Computed values

| Crystal | Space group | System | Theory | Remark | Isotropic ⁸⁹Y hyperfine coupling a [MHz] | Axial ⁸⁹Y hyperfine coupling b (A∥ = a + 2b) [MHz] |
|---|---|---|---|---|---|---|
| cubic yttrium oxide | Ia-3 | vacant Y site next to a Hf substitutional on Y (VY–HfY), charge -1, spin 1/2, on the Y site with 6 O at a mean 2.28 Å and the Y site with 6 O at a mean 2.28 Å, about C1 symmetry, nucleus: Y with 6 O at 2.21 to 2.37 Å, 2.28 Å from the atom with the most spin | DD-PBE0 on HSE06 geometries | this charge is never the stable one; the isotropic part lacks core polarization | 7.63 | -0.17 |